## N$_{5}$VW$_{4}$ (space group P$\bar{6}$m2, #187)
MACE-MPA-0 (machine-learned potential) results
remark: without LO-TO splitting
ω$_{max}$(Γ): 570 cm-1

## AlRuSc$_{2}$ (space group Fm$\bar{3}$m, #225)
HSE06 results
cell volume per atom: 18 Å³ per atom

## Sr3Ca3As4P2 (space group P-62m)
HSE06 results
directionally averaged hole effective mass (harmonic mean): 0.509 mₑ
Ca$_{3}$As$_{2}$P–Sr$_{3}$As$_{2}$P mixing energy (P$\bar{6}$2m endmembers as reference): 10.57 meV atom⁻¹

## As$_{2}$BaMg$_{2}$ (space group I4/mmm, #139)
r2SCAN results
calculated min. direct gap: 1.438 eV